With r2SCAN + T-matrix and Boltzmann transport, we obtain for Re on Ga's site in wurtzite GaN (space group P63mc) (charge +2, 2 unpaired electrons, no free-carrier scattering, 1e20 defects/cm³, averaged over directions) (remark: this method missed its lab check on dopants that give free carriers; the defect's scattering is probably a little low; leaves out scattering by the defect's spin or reorientation) a relative decrease in lattice thermal conductivity κ_L at 300 K of 63 % and a 1/κ_defective − 1/κ_pristine at 300 K of 7.0 m K/kW.
With HSE06 (partly with r2SCAN force constants) + T-matrix and Boltzmann transport, we obtain for Si on Te's site in ZnTe (space group F-43m) (charge -2, no free-carrier scattering, 1e20 defects/cm³) (remark: the same calculation in r2SCAN missed its lab check on dopants that give free carriers; the defect's scattering is probably a little low; the change in the bonds probably reaches beyond the atoms calculated) a relative decrease in lattice thermal conductivity κ_L at 300 K of 25 % and a 1/κ_defective − 1/κ_pristine at 300 K of 18 m K/kW.
With r2SCAN + T-matrix and Boltzmann transport, we obtain for Sr_Ge in germanium (q = -2, Sr relaxed off-site to a vacancy–interstitial-like geometry, no electron–phonon scattering, defect density 1e20 cm⁻³) (remark: this method missed its lab check on dopants that give free carriers; rough, as an atom is too loosely held to be harmonic) a relative decrease in lattice thermal conductivity κ_L at 300 K of 65 % and a 1/κ_defective − 1/κ_pristine at 300 K of 31 m K/kW.
With r2SCAN + T-matrix and Boltzmann transport, we obtain for Fe_Ga in beta-gallium sesquioxide (space group C2/m) (octahedral Ga site, charge state +1, 2 unpaired electrons, no free-carrier scattering, 1×10²⁰ cm⁻³, direction-averaged) (remark: this method missed its lab check on dopants that give free carriers; the defect's scattering is probably a little low; leaves out scattering by the defect's spin or reorientation; the change in the bonds probably reaches beyond the atoms calculated; probably a little high, from the phonon mesh) a relative decrease in lattice thermal conductivity κ_L at 300 K of 5.3 % and a 1/κ_defective − 1/κ_pristine at 300 K of 3.0 m K/kW.
With HSE06 (partly with r2SCAN force constants) + T-matrix and Boltzmann transport, we obtain for Pd_Mg in magnesium monoxide (1×10^20 uncharged defects per cm³, each with 2 unpaired electrons) (remark: the same calculation in r2SCAN missed its lab check; leaves out scattering by the defect's spin or reorientation) a relative decrease in lattice thermal conductivity κ_L at 300 K of 23 % and a 1/κ_defective − 1/κ_pristine at 300 K of 5.6 m K/kW.
Calculations on the O vacancy in monoclinic zirconium(IV) oxide (1×10²⁰ cm⁻³ of +2 charged defects on 4-coordinated O sites, excluding scattering by free electrons and holes, mean over crystal directions) with HSE06 (partly with r2SCAN force constants) + T-matrix and Boltzmann transport (remark: the same calculation in r2SCAN missed its lab check on dopants that give free carriers; the defect's scattering is probably a little low; the host's anharmonic force constants fit less well than usual; a lower structure may have been missed; this charge state may not be the stable one) yield a relative decrease in lattice thermal conductivity κ_L at 300 K of 17 % and a 1/κ_defective − 1/κ_pristine at 300 K of 20 m K/kW.
Calculations on W_Si in 4H-carborundum (space group P6_3mc) (4H structure, defect on Si_k with net charge +1 and 1 unpaired electron, carrier scattering not included, 1e20 defects per cm³, mean over crystal directions) with PBEsol (partly with r2SCAN force constants) + T-matrix and Boltzmann transport (remark: the same calculation in r2SCAN missed its lab check on dopants that give free carriers; the defect's scattering is probably a little low; leaves out scattering by the defect's spin or reorientation; rough, as its electronic state depends on the k-points; the force constants are rough; sensitive to a small gap between the defect's levels) yield a relative decrease in lattice thermal conductivity κ_L at 300 K of 78 % and a 1/κ_defective − 1/κ_pristine at 300 K of 8.6 m K/kW.
Calculations on P_i in m-hafnium(IV) oxide (defect charge +3, conc. 1E20 cm-3, w/o free-carrier scattering, directional avg.) with HSE06 (partly with r2SCAN force constants) + T-matrix and Boltzmann transport (remark: the same calculation in r2SCAN missed its lab check on dopants that give free carriers; the defect's scattering is probably a little low; the host's anharmonic force constants fit less well than usual) yield a relative decrease in lattice thermal conductivity κ_L at 300 K of 26 % and a 1/κ_defective − 1/κ_pristine at 300 K of 27 m K/kW.
Calculations on Ni_i in α-aluminum(III) oxide (charge state 0, defect concentration 1×10²⁰ cm⁻³, orientational average) with PBEsol (partly with r2SCAN force constants) + T-matrix and Boltzmann transport (remark: the same calculation in r2SCAN missed its lab check) yield a relative decrease in lattice thermal conductivity κ_L at 300 K of 34 % and a 1/κ_defective − 1/κ_pristine at 300 K of 14 m K/kW.
With r2SCAN + T-matrix and Boltzmann transport, we obtain for Mn on In's site in bixbyite In2O3 (space group Ia-3) (C2-symmetric In site, charge +1, 3 unpaired electrons, no free-carrier scattering, 1e20 defects/cm³) (remark: this method missed its lab check on dopants that give free carriers; the defect's scattering is probably a little low; leaves out scattering by the defect's spin or reorientation) a relative decrease in lattice thermal conductivity κ_L at 300 K of 7.6 % and a 1/κ_defective − 1/κ_pristine at 300 K of 6.1 m K/kW.